adsorbed Mo(OH)Cl₄ + adsorbed H → adsorbed MoCl₄ + adsorbed H₂O on Si-terminated tetragonal MoSi₂(112)
functional: r²SCAN+rVV10//rev-vdW-DF2
remark: this method puts whole depositions too far uphill
surface reaction energy ΔE, each adsorbate in its own cell: 1.20 eV

reaction Ta((CH3)3CNH)(NH)* + H* → Ta(NH)* + (CH3)3CNH2* on N-terminated ε-TaN(10-11)
functional: rev-vdW-DF2
remark: this method puts whole depositions too far uphill
surface reaction energy ΔE, each adsorbate in its own cell: 1.08 eV

pristine Pt(111), reaction HfCl4 → HfCl3* + Cl* at a full inhibitor layer of trimethoxy(propyl)silane (bound by Si(nPr)(OMe)3 → SiC6H15O3* + ½ H2; 1.8 per nm²), 1.67 nm² of surface per supercell
functional: optB88-vdW//r²SCAN+rVV10
remark: not checked against measurements
energy change of reaction from isolated reactants to adsorbed products: -1.01 eV

the reaction MoI2* → MoI* + I* on Mo(321)
functional: r²SCAN+rVV10//rev-vdW-DF2
remark: this method puts whole depositions too far uphill
surface reaction energy ΔE, each adsorbate in its own cell: 0.05 eV

SiHCl(ads) → SiCl(ads) + H(ads) on Si-terminated IrSi(011) (axes b < a < c)
functional: RPBE//rev-vdW-DF2
remark: not checked against measurements
surface reaction energy ΔE, each adsorbate in its own cell: -0.05 eV

pristine W(110), reaction [S]* + Mo(CO)6 → [S]Mo(CO)5* + CO at a full inhibitor layer of benzenethiol (bound by PhSH → C6H5* + S* + ½ H2; 2.0 per nm²), 1.48 nm² of surface per supercell
functional: optB88-vdW//r²SCAN+rVV10
remark: not checked against measurements
energy change of reaction from isolated reactants to adsorbed products: -1.31 eV
overall reaction energy, separated reactants to separated products: 0.25 eV

surface reaction HCN_ads → CH_ads + N_ads on single-crystal Rh(111)
functional: rev-vdW-DF2
remark: not checked against measurements
surface reaction energy ΔE, each adsorbate in its own cell: -0.73 eV

the reaction CH2CH* + O* → CH2C* + OH* on Ni(111)
functional: RPBE//rev-vdW-DF2
remark: not checked against measurements
surface reaction energy ΔE, each adsorbate in its own cell: -0.13 eV

(2×2) oxygen-covered Ru(0001) surface (¼ ML in threefold hcp sites), reaction Ru(EtCp)2 → Ru(EtCp)* + EtCp* (Ru(EtCp)2 = bis(ethylcyclopentadienyl)ruthenium), 1.01 nm² of surface per supercell
functional: r²SCAN+rVV10
remark: not checked against measurements
ΔE_r for forming the adsorbed products from the non-interacting reactants, with the surface annealed: -1.15 eV

a-HfO₂ with an OH site density of 6.7 sites/nm², reaction O-H* + HfCp2Me2 → O-Hf(C5H5)Me2* + CpH (HfCp2Me2 = bis(cyclopentadienyl)dimethylhafnium) at a full inhibitor layer of bis(dimethylamino)dimethylsilane (bound by SiMe2(NMe2)2 + H* → SiC4H12N* + C2H7N; 1.7 per nm²), less one molecule per cell,, 1.19 nm² of surface per supercell
functional: optB88-vdW//r²SCAN+rVV10
remark: not checked against measurements; one patch of a glass that a learned potential made
overall reaction energy, separated reactants to separated products: -0.60 eV

reaction Al(CH3)3* → Al(CH3)2* + CH3* on Al/Ni-terminated NiAl(110) precovered with 8.5 CO per nm², slab area 0.94 × 10⁻¹⁴ cm² per cell
functional: rev-vdW-DF2
remark: this method puts whole depositions too far uphill; it may split as it lands
surface reaction energy ΔE, each adsorbate in its own cell: -0.08 eV

the reaction Ti(N(CH3)2)2Cl* → Ti(N(CH3)2)2* + Cl* on Si-terminated C54-TiSi2(111)
functional: optB88-vdW//rev-vdW-DF2
remark: this method puts whole depositions too far uphill
surface reaction energy ΔE, each adsorbate in its own cell: 0.53 eV

a-SiO₂ with an OH site density of 4.1 sites/nm², reaction O-H* + Hf(MeCp)2Me(OMe) → O-Hf(MeCp)2(OMe)* + CH4 (Hf(MeCp)2Me(OMe) = methoxo(methyl)bis(methylcyclopentadienyl)hafnium), 1.45 nm² of surface per supercell
functional: rev-vdW-DF2//r²SCAN+rVV10
remark: not checked against measurements; one patch of a glass that a learned potential made; the reference surface relaxed to a lower form; the slab has a lower form
overall reaction energy, separated reactants to separated products: -2.74 eV

clean silicon (001) surface with a 2×1 reconstruction, reaction H2Se(g) → SeH* + H* (dissociative adsorption) at neighbouring atoms of two dimers in one row (bare Si and bare Si), slab model with a 2.36 nm² lateral cell
functional: r²SCAN+rVV10
remark: not checked against measurements; a state with two lone dangling bonds may have a lower, spin-polarized form
reaction energy from separated reactants to product: -2.64 eV

the reaction CH3CH(CH3)NC(CH3)NC(CH)CH3* → CH3CH(CH3)NC(CH3)N* + CH3CCH* on Co/Si-terminated CoSi(100)
functional: rev-vdW-DF2
remark: not checked against measurements
surface reaction energy ΔE, each adsorbate in its own cell: 0.01 eV

decomposition of adsorbed CH₄ to adsorbed CH₃ and adsorbed H on silicon-terminated HfSi(210) (indexed with b < c < a)
functional: RPBE//rev-vdW-DF2
remark: not checked against measurements
surface reaction energy ΔE, each adsorbate in its own cell: 0.90 eV

amorphous Si₃N₄ with 4.3×10¹⁴ cm⁻² NH₂ and 4.3×10¹⁴ cm⁻² NH, reaction [C4H8O]* + Mo(CO)6 → [C4H8O]Mo(CO)5* + CO at a full inhibitor layer of butanal (bound by butanal → C4H8O*; 0.9 per nm²), 1.16 nm² of surface per supercell
functional: r²SCAN+rVV10
remark: not checked against measurements; its edge-sharing tetrahedra may be unusually reactive; one patch of a glass that a learned potential made; the separated products may be too high; the slab has a lower form
overall reaction energy, separated reactants to separated products: 1.58 eV

a-Ta₂O₅ with an OH site density of 4.7 sites/nm², reaction [C2H5O]* + Hf(NMe2)4 → NMe2* + [C2H5O]Hf(NMe2)3 (Hf(NMe2)4 = tetrakis(dimethylamido)hafnium) at a full inhibitor layer of ethanol (bound by EtOH + OH* → C2H5O* + H2O; 4.7 per nm²), 1.27 nm² of surface per supercell
functional: rev-vdW-DF2//r²SCAN+rVV10
remark: not checked against measurements; one patch of a glass that a learned potential made; the slab has a lower form
overall reaction energy, separated reactants to separated products: -0.21 eV

porous organosilica glass (SiCOH) with Me/Si = 2/3 (simulation cell: Si₂₇C₁₈O₄₅H₅₄), reaction Si-O + HBr → Si-Br + H-O of one molecule with one Si-O bond, single site chosen for a low-energy transition state: bond length 1.64 Å, Si under attack with 3 O and 1 C neighbors, departing O with 2 Si neighbors and a bond angle of 133°
functional: PBE0-D3(BJ) on r²SCAN+rVV10 geometries
remark: the same calculation in r2SCAN+rVV10 missed its lab check on reaction energies; the glass is a bond-switching model
overall reaction energy from the free gas molecule and guest-free glass to the product (negative if downhill): 0.06 eV

decomposition of adsorbed SiCl₄ to adsorbed SiCl₃ and adsorbed Cl on silicon-terminated TiSi(210) (indexed with b < c < a)
functional: r²SCAN+rVV10//rev-vdW-DF2
remark: not checked against measurements
surface reaction energy ΔE, each adsorbate in its own cell: -1.56 eV

*SiH₃N(C(CH₃)(NCH₃))(CH₃) → *Me-amd + *SiH₃ on NiSi(111) (Ni/Si-term.), Me-amd: N,N'-dimethylacetamidinate
functional: r²SCAN+rVV10//rev-vdW-DF2
remark: not checked against measurements
surface reaction energy ΔE, each adsorbate in its own cell: -0.41 eV

cleavage of chlorine from surface-bound SiBr₂Cl, with SiBr₂ and Cl both staying adsorbed, on TaSi₂(10-12) terminated by silicon
functional: rev-vdW-DF2
remark: not checked against measurements
surface reaction energy ΔE, each adsorbate in its own cell: -0.20 eV

organosilicate glass (SiCOH) with one methyl group to three Si (modelled as Si30C10O55H30), reaction Si-O + NH3 → Si-NH2 + H-O of one molecule with one Si-O bond, mean over 3 typical bonds
functional: r²SCAN on r²SCAN+rVV10 geometries
remark: the same calculation in r2SCAN+rVV10 missed its lab check on reaction energies; the glass is a bond-switching model
overall reaction energy from the free gas molecule and guest-free glass to the product (negative if downhill): 1.27 eV

GeSe₂ in the amorphous state, reaction Se-Se + HF → Se-F + H-Se of one molecule with one Se-Se bond, at one 2.41 Å bond picked for a low transition state and for a low product, with the attacked Se bonded to 1 Ge and 1 Se, and the leaving Se to 1 Ge and 1 Se at an angle of 86° to the bond
functional: r²SCAN on r²SCAN+rVV10 geometries
remark: the same calculation in r2SCAN+rVV10 missed its lab check on reaction energies; a learned potential made the glass
overall reaction energy from the free gas molecule and guest-free glass to the product (negative if downhill): 0.89 eV